When a Zn atom (neighbours O at 1.92, 1.93 and 1.99 Å; H at 1.73 Å; nearest metal Zn at 2.88 Å; 1.73 Å from the defect) at interstitial H (charge 0; as H on metal; nearest metals Zn at 1.7 Å, Zn at 1.7 Å, Zn at 2.8 Å, Zn at 3.0 Å and Zn at 3.1 Å) in amorphous 1:3:6 indium-gallium-zinc oxide is calculated with DFT-r2SCAN (remark: a learned potential made the glass; the structure isn't a minimum in HSE06; this form is never the stable one in HSE06), the integrated s spin density within the atom's PAW sphere is -0.005 electrons, the n$_p$↑ − n$_p$↓ within the atomic PAW sphere is 0.010 electrons and the local d spin magnetization in the PAW sphere is 0.032 electrons.
When Ru (P63/mmc) (in tension along [10-10], other stresses relaxed) is calculated with RPBE (remark: not checked against measurements), the engineering tensile strain at peak stress is 16.2 %.
We ran r2SCAN+rVV10 on tetragonal (P42/nmc) Hf0.5Zr0.5O2 with Gd on 6.25% of the cation sites, Ti on 3.12% of the cation sites and compensating vacancies on 1.56% of the O sites (stress-free, one quasi-random Zr15Hf14Gd2TiO63 cell) (remark: this method missed its lab check) and found that its ΔE vs. Pca2_1 is 4.5 meV per formula unit.
We ran scalar-relativistic r2SCAN on an isolated pair of neutral V and Rh atoms (lowest electronic state found, classical scattering by the repulsive part of the potential, by centre-of-mass energy) (remark: not checked against measurements) and found that its momentum-transfer cross section at 100 eV is 3.64 Å², its momentum-transfer cross section at 300 eV is 2.37 Å², its momentum-transfer cross section at 1000 eV is 1.35 Å² and its momentum-transfer cross section at 3000 eV is 0.705 Å².
We ran HISS on low-density a-InGaZnO$_4$ (5.53 g/cm³) with interstitial Cl (at a site where it rests at charge -1 as a chloride ion, with Cl bonded to Zn at 2.32 Å, Fermi level at the conduction band minimum, against ½Cl2) (remark: a learned potential made the glass; not checked against measurements; one site in one model) and found that its defect formation energy E^f[X^q] for q = -1 is -1.59 eV.
When the reaction AlCl3* → AlCl2* + Cl* on Al/Ni-terminated NiAl(110) precovered with 7.5 Cl per nm² (0.94 nm² cell) is calculated with harmonic transition-state theory on RPBE//rev-vdW-DF2 (remark: the barrier may be too high, as the path starts above the reactants' lowest state; the saddle has no imaginary mode on a rigid slab; any barrier to entering the layer is left out; may be too fast, as any rise to the separated fragments isn't counted), the log10(s$_r$) at 300 °C, with s$_r$ the reactive sticking coefficient without blocking by the layer is -24.0.
When a C atom (in CO2; bonded to 2 O, and to Ge of the surface) of reacted CO2 (inserted into a surface Ge-Si bond) on dimer-reconstructed Si$_{0.5}$Ge$_{0.5}$(100) bearing OH on Si and H on Ge in all dimers, in an alternating left-right pattern along the row (coverage 0.82 per nm²) is calculated with HSE06 ΔSCF on r2SCAN+rVV10 geometries (remark: one random arrangement of the alloy; other products may be lower; less sure, as electrons probably drifted into a level that the hole pulls down), the BE(C 1s) relative to E$_{vac}$ of the surface prior to adsorption (single-line experimental calibration) is 292.18 eV.
When the reaction O-H* + MoOCl4 → O-MoOCl3* + HCl at a full inhibitor layer of acetic acid (bound by AcOH + OH* → C2H3O2* + H2O; 3.4 per nm²) on amorphous SiO$_2$ with 4.1 OH/nm² (1.45 nm² cell) is calculated with HSE06-D3(BJ)//r2SCAN+rVV10 (remark: not checked against measurements; an unconfirmed saddle; one patch of a glass that a learned potential made; the slab has a lower form), the apparent activation energy relative to the separated reactants is 1.62 eV, the activation energy from the adsorbed state is 2.66 eV and the E$_{TS}$(inhibited) − E$_{TS}$(uninhibited), each at its best site is 2.03 eV.
We ran rev-vdW-DF2 on H transfer to the surface, SiH$_3$OC(CH$_3$)(CHC(CH$_3$)(O))* → SiH$_2$OC(CH$_3$)(CHC(CH$_3$)(O))* + H*, on Pt(111) (remark: it probably has a faster way to split; the saddle is mainly another motion than the bond's breaking) and found that its transition-state Si–H bond length for the bond being broken is 1.58 Å, its magnitude of the imaginary vibrational wavenumber at the saddle point, slab kept rigid is 42 cm^-1, its net Bader charge of the adsorbate at the transition state is 0.26 e and its E$_{ZPE}$(TS) − E$_{ZPE}$(IS) is -0.01 eV.
When P on Si's site in beta-MoSi2 (P6222) (with the pure elements as reservoirs) is calculated with rev-vdW-DF2 with HSE06 band edges (remark: an unsure finite-size correction; not checked against measurements), the formation energy with the Fermi level at midgap is 0.87 eV and the ground-state defect charge for E$_F$ − E$_V$ = E$_g$/2 is 1 e.
When the reaction [C2H5O]* + HfCl4 → Cl* + [C2H5O]HfCl3 at a full inhibitor layer of ethanol (bound by EtOH + OH* → C2H5O* + H2O; 5.9 per nm²), less one molecule per cell, on amorphous HfO2 with 6.7 OH per nm² (1.19 nm² cell) is calculated with ωB97M-V//r2SCAN+rVV10 (remark: not checked against measurements; one patch of a glass that a learned potential made; the separated products may be too high), the reaction energy between isolated reactants and isolated products is -0.47 eV.
When an antiparallel ZrSe$_2$ homobilayer switching from AbC AcB to AbC BaC stacking by interlayer sliding (under a vertical pressure of 1 GPa, sites lettered from the bottom, anions in capitals) is calculated with optB86b-vdW (remark: not checked against measurements; sensitive to the choice of valence shells), the shear DW energy (FK model) is 0.744 eV/nm, the γ$_{DW}$ (tensile, Frenkel-Kontorova) is 1.171 eV/nm and the tensile soliton width (Frenkel-Kontorova model) is 5.68 nm.